Relaxed structures from a DFT study of NH2 adsorbed on GaAs(110), with one OH on each top Ga and one H on each top As

They can include metastable forms and reference structures, such as a clean host or a free molecule. Learned potentials proposed many of the starting structures, and made any amorphous part.

A slab (As30Ga30H26NO12, net moment 1 μB), relaxed in r2SCAN+rVV10 with the first 42 atoms held:
99
Lattice="11.9803 0 0 0 11.2952 0 0 0 29" pbc="T T F"
H 0.693 4.458 5.005
H 4.683 4.457 5.003
H 8.671 4.458 5
H 0.688 10.106 5.002
H 4.677 10.106 5
H 8.676 10.107 5.001
O 3.862 4.509 5.504
O 7.853 4.507 5.505
O 11.853 4.505 5.507
O 3.858 10.156 5.505
O 7.857 10.155 5.505
O 11.848 10.156 5.504
H 2.028 2.266 5.864
H 6.022 2.264 5.863
H 10.014 2.266 5.864
H 2.027 7.912 5.863
H 6.022 7.912 5.863
H 10.016 7.911 5.863
Ga 0.007 5.607 6.942
Ga 4 5.609 6.94
Ga 7.993 5.608 6.941
Ga 0.006 11.257 6.94
Ga 3.999 11.257 6.94
Ga 7.994 11.256 6.94
As 2.003 1.36 7.065
As 5.997 1.359 7.064
As 9.991 1.36 7.066
As 2.004 7.007 7.065
As 5.997 7.007 7.065
As 9.991 7.006 7.065
Ga 1.995 2.848 9.015
Ga 5.989 2.847 9.014
Ga 9.982 2.848 9.015
As 0 4.254 8.992
As 3.993 4.253 8.988
As 7.986 4.253 8.988
Ga 1.995 8.495 9.015
Ga 5.989 8.495 9.014
Ga 9.983 8.493 9.014
As -0.001 9.901 8.988
As 3.993 9.901 8.988
As 7.987 9.9 8.988
Ga 0.008 -0.001 10.982
As 2.004 1.4 10.985
As 5.985 1.4 10.991
As 9.986 1.402 10.982
Ga 7.978 5.648 10.99
Ga 0.001 5.688 10.975
Ga 3.999 5.663 10.976
As 2.011 7.085 11.004
As 5.993 7.069 10.986
As 9.97 7.07 10.981
Ga 7.98 11.287 10.994
Ga 3.999 11.265 11.061
Ga 1.957 2.876 12.919
Ga 9.991 2.871 12.924
As 3.973 4.231 12.94
Ga 9.973 8.522 12.937
Ga 5.968 2.835 12.957
As 7.976 4.23 12.975
As 11.958 4.303 12.972
Ga 5.97 8.423 13.014
Ga 2.009 8.481 13.018
As 0.009 9.887 12.974
As 7.959 9.882 12.994
As 4.01 9.892 13.157
Ga 0.077 0.024 14.948
As 6.035 1.388 14.938
As 10.056 1.401 14.868
As 2.018 1.454 14.938
As 2.009 6.945 14.94
As 6.008 6.877 14.93
As 9.961 7.042 14.871
Ga 8.068 0.037 14.952
Ga 4.005 5.507 15.006
Ga 8.036 5.545 15.039
Ga 11.931 5.631 15.039
Ga 4.523 10.823 15.436
H 1.615 2.439 16.008
H 6.158 2.292 16.136
H 10.048 2.297 16.076
H 5.896 7.828 16.098
H 9.898 7.926 16.091
H 2.03 7.841 16.154
O 3.887 4.338 16.396
O 8.135 10.168 16.383
N 3.007 0.086 16.465
O 8.164 4.458 16.482
O 11.601 4.609 16.508
O 5.41 9.688 16.529
H 6.379 9.823 16.535
O 0.298 10.298 16.454
H 11.578 9.654 16.591
H 2.268 10.718 16.708
H 9.069 4.46 16.82
H 0.422 4.306 16.947
H 4.516 4.546 17.094
H 8.41 10.602 17.196
H 3.261 0.621 17.29

A slab (As30Ga30H26NO12, net moment 1 μB), relaxed in r2SCAN+rVV10 with the first 42 atoms held:
99
Lattice="11.9803 0 0 0 11.2952 0 0 0 29" pbc="T T F"
H 0.693 4.458 5.005
H 4.683 4.457 5.003
H 8.671 4.458 5
H 0.688 10.106 5.002
H 4.677 10.106 5
H 8.676 10.107 5.001
O 3.862 4.509 5.504
O 7.853 4.507 5.505
O 11.853 4.505 5.507
O 3.858 10.156 5.505
O 7.857 10.155 5.505
O 11.848 10.156 5.504
H 2.028 2.266 5.864
H 6.022 2.264 5.863
H 10.014 2.266 5.864
H 2.027 7.912 5.863
H 6.022 7.912 5.863
H 10.016 7.911 5.863
Ga 0.007 5.607 6.942
Ga 4 5.609 6.94
Ga 7.993 5.608 6.941
Ga 0.006 11.257 6.94
Ga 3.999 11.257 6.94
Ga 7.994 11.256 6.94
As 2.003 1.36 7.065
As 5.997 1.359 7.064
As 9.991 1.36 7.066
As 2.004 7.007 7.065
As 5.997 7.007 7.065
As 9.991 7.006 7.065
Ga 1.995 2.848 9.015
Ga 5.989 2.847 9.014
Ga 9.982 2.848 9.015
As 0 4.254 8.992
As 3.993 4.253 8.988
As 7.986 4.253 8.988
Ga 1.995 8.495 9.015
Ga 5.989 8.495 9.014
Ga 9.983 8.493 9.014
As -0.001 9.901 8.988
As 3.993 9.901 8.988
As 7.987 9.9 8.988
As 1.997 1.4 10.992
As 5.983 1.403 10.984
As 9.979 1.397 10.978
Ga 0.005 5.65 10.991
Ga 3.985 5.663 10.979
Ga 7.994 5.683 10.974
As 1.994 7.072 10.99
As 5.98 7.079 11
As 9.998 7.074 10.986
Ga 0.003 11.281 11
Ga 7.978 11.291 10.984
Ga 3.985 11.274 11.053
Ga 9.971 2.844 12.932
Ga 6.022 2.898 12.903
Ga 2.023 2.83 12.96
As 0.002 4.209 12.962
As 4.003 4.25 12.958
As 8.015 4.298 12.971
Ga 1.991 8.442 13.008
Ga 5.988 8.483 13.005
Ga 9.996 8.518 12.953
As 0.018 9.901 13.014
As 7.983 9.891 12.979
As 3.982 9.884 13.139
As 1.964 1.372 14.937
As 9.955 1.385 14.885
As 6.043 1.511 14.924
As 1.959 6.872 14.909
As 5.985 6.967 14.933
As 9.994 7.029 14.887
Ga 7.948 0.028 14.956
Ga 3.993 5.543 15.033
Ga 11.917 5.536 15.003
Ga 8.016 5.619 15.047
Ga 11.921 11.29 15.054
Ga 3.559 10.883 15.381
H 6.499 2.499 15.973
H 1.955 2.27 16.145
H 9.954 2.291 16.085
H 1.957 7.789 16.099
H 5.999 7.869 16.141
H 10.081 7.913 16.102
O 11.62 4.463 16.444
O 7.704 10.268 16.435
N 5.002 0.133 16.512
O 3.941 4.452 16.483
O 7.971 4.554 16.514
O 2.587 9.737 16.461
O 11.736 10.23 16.503
H 0.645 9.915 16.734
H 5.784 10.82 16.768
H 4.812 4.357 16.883
H 8.854 4.441 16.885
H 8.525 10.064 16.893
H 0.415 4.361 17.004
H 4.744 0.723 17.296
H 3.084 9.585 17.271

A slab (As30Ga30H26NO12, net moment 1 μB), relaxed in r2SCAN+rVV10 with the first 42 atoms held:
99
Lattice="11.9803 0 0 0 11.2952 0 0 0 29" pbc="T T F"
H 0.693 4.458 5.005
H 4.683 4.457 5.003
H 8.671 4.458 5
H 0.688 10.106 5.002
H 4.677 10.106 5
H 8.676 10.107 5.001
O 3.862 4.509 5.504
O 7.853 4.507 5.505
O 11.853 4.505 5.507
O 3.858 10.156 5.505
O 7.857 10.155 5.505
O 11.848 10.156 5.504
H 2.028 2.266 5.864
H 6.022 2.264 5.863
H 10.014 2.266 5.864
H 2.027 7.912 5.863
H 6.022 7.912 5.863
H 10.016 7.911 5.863
Ga 0.007 5.607 6.942
Ga 4 5.609 6.94
Ga 7.993 5.608 6.941
Ga 0.006 11.257 6.94
Ga 3.999 11.257 6.94
Ga 7.994 11.256 6.94
As 2.003 1.36 7.065
As 5.997 1.359 7.064
As 9.991 1.36 7.066
As 2.004 7.007 7.065
As 5.997 7.007 7.065
As 9.991 7.006 7.065
Ga 1.995 2.848 9.015
Ga 5.989 2.847 9.014
Ga 9.982 2.848 9.015
As 0 4.254 8.992
As 3.993 4.253 8.988
As 7.986 4.253 8.988
Ga 1.995 8.495 9.015
Ga 5.989 8.495 9.014
Ga 9.983 8.493 9.014
As -0.001 9.901 8.988
As 3.993 9.901 8.988
As 7.987 9.9 8.988
Ga 4.001 0.04 10.952
Ga 7.984 0.001 10.983
Ga 11.973 0.04 10.951
As 1.997 1.433 10.991
As 6.003 1.426 10.987
As 9.969 1.425 10.98
Ga 0.01 5.644 11.017
Ga 3.983 5.632 11.024
Ga 7.983 5.631 10.998
As 5.985 7.04 10.977
As 9.984 7.043 10.982
As 1.998 7.069 11.056
Ga 5.97 8.5 12.917
Ga 10.001 8.514 12.918
As 4 9.916 12.905
As 11.969 9.936 12.915
Ga 2.001 2.821 13.002
Ga 5.999 2.81 12.999
Ga 9.973 2.84 12.964
As 4.003 4.218 13.044
As 11.977 4.226 13.03
As 7.979 4.253 13.013
Ga 1.988 8.548 13.027
As 7.981 9.873 12.964
As 1.994 1.29 14.929
As 6.007 1.284 14.934
As 9.957 1.328 14.883
As 5.939 7.059 14.887
As 10.021 7.067 14.883
N 1.983 7.962 14.86
Ga 7.982 5.712 15.002
Ga 4.009 11.19 14.97
Ga 8.004 11.19 15.021
Ga 11.938 11.22 14.991
Ga 4.26 5.303 15.248
Ga 11.744 5.362 15.201
H 1.166 8.348 15.339
H 2.782 8.38 15.346
H 2.023 2.192 16.14
H 5.955 2.186 16.134
H 9.941 2.227 16.087
As 2 5.736 16.068
H 9.959 7.947 16.1
H 5.963 7.954 16.096
O 4.022 9.911 16.279
O 10.854 4.32 16.433
O 11.974 10.029 16.369
O 4.986 4.184 16.468
O 7.855 4.696 16.5
O 8.286 10.108 16.456
H 5.928 4.356 16.635
H 8.744 4.431 16.779
H 11.121 9.994 16.817
H 7.487 9.93 16.962
H 11.463 3.949 17.08
H 3.541 10.176 17.069
H 1.988 6.671 17.248

A slab (As30Ga30H26NO12, net moment 1 μB), relaxed in r2SCAN+rVV10 with the first 42 atoms held:
99
Lattice="11.9803 0 0 0 11.2952 0 0 0 29" pbc="T T F"
H 0.693 4.458 5.005
H 4.683 4.457 5.003
H 8.671 4.458 5
H 0.688 10.106 5.002
H 4.677 10.106 5
H 8.676 10.107 5.001
O 3.862 4.509 5.504
O 7.853 4.507 5.505
O 11.853 4.505 5.507
O 3.858 10.156 5.505
O 7.857 10.155 5.505
O 11.848 10.156 5.504
H 2.028 2.266 5.864
H 6.022 2.264 5.863
H 10.014 2.266 5.864
H 2.027 7.912 5.863
H 6.022 7.912 5.863
H 10.016 7.911 5.863
Ga 0.007 5.607 6.942
Ga 4 5.609 6.94
Ga 7.993 5.608 6.941
Ga 0.006 11.257 6.94
Ga 3.999 11.257 6.94
Ga 7.994 11.256 6.94
As 2.003 1.36 7.065
As 5.997 1.359 7.064
As 9.991 1.36 7.066
As 2.004 7.007 7.065
As 5.997 7.007 7.065
As 9.991 7.006 7.065
Ga 1.995 2.848 9.015
Ga 5.989 2.847 9.014
Ga 9.982 2.848 9.015
As 0 4.254 8.992
As 3.993 4.253 8.988
As 7.986 4.253 8.988
Ga 1.995 8.495 9.015
Ga 5.989 8.495 9.014
Ga 9.983 8.493 9.014
As -0.001 9.901 8.988
As 3.993 9.901 8.988
As 7.987 9.9 8.988
Ga 7.986 0.001 10.993
As 1.997 1.411 10.997
As 5.986 1.413 10.986
As 9.985 1.411 10.994
Ga 0.01 5.641 11.005
Ga 3.975 5.657 10.988
Ga 7.991 5.669 10.978
As 1.991 7.075 10.999
As 5.983 7.064 10.991
As 9.994 7.065 10.991
Ga 0.003 11.29 11.001
Ga 3.989 11.288 10.999
Ga 5.985 2.912 12.909
Ga 2.005 2.826 12.988
Ga 9.979 2.855 12.961
As 0.009 4.239 13.01
As 3.972 4.273 12.994
As 7.997 4.277 12.974
Ga 2.006 8.44 13.037
Ga 5.982 8.486 12.978
Ga 9.982 8.485 12.977
As 0.011 9.872 13.002
As 3.987 9.892 13.007
As 7.984 9.892 12.999
As 2.006 1.312 14.948
As 9.951 1.36 14.915
As 5.988 1.462 14.852
As 5.969 6.983 14.915
As 9.997 6.98 14.912
Ga 0.064 5.624 15.047
Ga 7.978 5.608 15.035
Ga 11.942 11.25 15.007
Ga 4.066 11.281 15.03
Ga 7.91 11.293 15.009
Ga 3.918 5.635 15.052
As 1.993 7.092 15.061
H 2.017 2.228 16.143
H 6.033 2.332 16.078
H 9.999 2.265 16.118
H 5.999 7.899 16.11
H 10.021 7.896 16.11
O 3.82 4.533 16.497
O 7.857 4.519 16.483
O 11.855 4.516 16.482
O 11.814 10.156 16.483
O 4.311 10.257 16.52
O 7.513 10.316 16.5
H 8.167 9.643 16.71
H 5.256 10.213 16.73
H 0.711 4.403 16.946
H 4.683 4.356 16.884
H 8.709 4.406 16.919
N 2.14 8.498 17.149
H 1.298 9.073 17.075
H 2.994 9.059 17.072
H 11.472 10.645 17.238
H 2.135 7.904 17.966
